{"formula": "Pt", "sg": "Fm-3m", "case": "close-packed step with a triangular microfacet (type B) between (111) terraces, unreconstructed, one layer high", "xc": "LDA on rescaled PBEsol geometries", "remark": "not checked against measurements; fitted to a few narrow terraces", "inverse-square step repulsion constant A (A/w² contribution to the step energy per length at separation w) [meV Å]": 1795}
{"formula": "CoSi2", "case": "non-close-packed step running along [11-2] on the (111) surface, fluorite structure, unreconstructed, one layer high", "xc": "RPBE on rescaled PBEsol geometries", "remark": "not checked against measurements; not resolved from the numerical error", "inverse-square step repulsion constant A (A/w² contribution to the step energy per length at separation w) [meV Å]": 385}
{"formula": "WSi2", "case": "[3-31] step on the (110) surface, C11b structure, unreconstructed, one layer high", "xc": "DFT-PBEsol", "remark": "not checked against measurements; fitted to a few narrow terraces", "inverse-square step repulsion constant A (A/w² contribution to the step energy per length at separation w) [meV Å]": 484}